DFT results

Au3In (space group Pm-3m) by r2SCAN -> min. optical phonon freq. at Γ (imag. as negative) 44.39 cm⁻¹
F6Na2PbZn (space group Fm-3m) by optB88-vdW -> ΔH_f -2.50 eV per atom
BaLaO6SrTa (space group Cm) by OFR2 -> ΔH_f -3.21 eV per atom
Ti2Ir (space group I4/mmm) by rev-vdW-DF2 -> C13 139.2 GPa, C33 262.8 GPa, C44 124.8 GPa, Poisson's ratio (Voigt–Reuss–Hill average) 0.275, polycrystalline longitudinal sound velocity 5.550 km/s, transverse acoustic velocity v_T in polycrystalline form 3.094 km/s
CaMg6Y (space group P4/mmm) by PET-MAD-S 1.6 (machine-learned potential) -> ΔH_f -0.05 eV per atom
ω-niobium, uniaxial strain ε = +3% along [1-100] by PET-OMAD-S (machine-learned potential) -> min. optical phonon freq. at Γ (imag. as negative) -177.7 cm⁻¹
MnZnSi (space group P4/nmm) by PBEsol (remark: not the ground state) -> C13 81.21 GPa, C33 292.6 GPa, C44 28.72 GPa, maximum spin magnetic moment on a single atom 1.767 μ_B, Poisson's ratio (Voigt–Reuss–Hill average) 0.333, polycrystalline longitudinal sound velocity 5.830 km/s
ZrTiCo2Cu2In2 (space group P-4m2), -0.8% biaxial strain in the (110) plane by PBEsol -> min. optical phonon freq. at Γ (imag. as negative) 57.04 cm⁻¹
VSe (vanadium monoselenide) (space group P-6m2) by PET-OMAD-S (machine-learned potential) -> incompressibility 147 GPa
NaO3 (sodium ozonide) (space group P21), at 20 GPa by r2SCAN (remark: without LO-TO splitting) -> highest optical phonon frequency at Γ 1127 cm⁻¹
P2Sc3Se (space group Immm) by HSE06 (remark: without LO-TO splitting) -> highest optical phonon frequency at Γ 341 cm⁻¹
chalcopyrite BeP2Sn by r2SCAN -> theoretical lowest direct bandgap 1.402 eV